With DFT-PBEsol, we obtain for Ge₂Si [P3m1, no. 156] (+3% biaxial strain in the (0001) plane) a strain normal to the (0001) plane of -1.212 %.

With DFT-PBEsol, we obtain for Ba2HfZrS6 [P-3m1] a volume of 24 Å³ per atom.